Ni2CuSb [Fm-3m], r2SCAN structure by HSE06 + Boltzmann transport with a constant mean free path (remark: the same calculation in r2SCAN missed its lab check; the lattice has imaginary phonons at 295 K in one or more functionals) => ordinary weak-field Hall coefficient at 295 K (negative if electron-like) 0.581 ×10⁻¹⁰ m³/C